DFT results

Cl substituting for Al at the Σ3 (111)[1-10] symmetric tilt grain boundary in CsCl-type IrAl, substituting on the most open Al site, one solute atom per 0.62 nm² by r²SCAN (remark: not checked against measurements) -> segregation energy from a substitutional site in bulk IrAl (negative if bound) -1.91 eV
IrAl(110)/O-terminated α-quartz SiO₂(0001) coincidence interface with Al substituted on Ir sites, 1 antisite/1.27 nm², 10:6 surface-cell match, twist angle 0°, strain in SiO₂ of 1.4% and -0.6% by r²SCAN (remark: not checked against measurements; an idealized interface, with no sites tried inside the SiO2; the partner has distorted; the host has moments that may be an artifact) -> segregation energy from a substitutional site in bulk IrAl (negative if bound) (most stable site) -5.19 eV